DFT results

In the lab, K3CuC4N4 (R3c) shows a refractive index of 1.5215 (at 589 nm, 298 K). K3CuC4N4 in R3c, no. 161 was studied in DFT (PBEsol), where its frequency of the lowest Γ-point optical mode (negative values denote imaginary frequencies) equals 49.10 cm⁻¹, its average high-frequency dielectric constant equals 2.594, its static refractive index n(0) averaged over directions equals 1.611 and its optical anisotropy Δn (ne − no) equals -0.006.

In2SnSe5 in P1 was studied in r2SCAN meta-GGA, where its frequency of the lowest Γ-point optical mode (negative values denote imaginary frequencies) equals 31.05 cm⁻¹.